Crystal, Space group, System, Theory, Result
trigonal WMoSSe3, P3m1, biaxially strained by -3% in the (0001) plane, PET-OMat-S+D3(BJ) (machine-learned potential), mean atomic volume 18.4 Å³ per atom
orthorhombic RuCuAl4, Cmmm, -, PBE, density of states within about 0.2 eV of the Fermi energy 0.315 states/eV per atom
C15 ZrMo2, Fd-3m, biaxially strained by +1.6% in the (001) plane, r²SCAN, lowest optical phonon frequency at Γ (imaginary shown as negative) 163.9 cm-1
rhombohedral Ba2N (dibarium nitride), R-3m, -, LDA, enthalpy of formation -0.85 eV/atom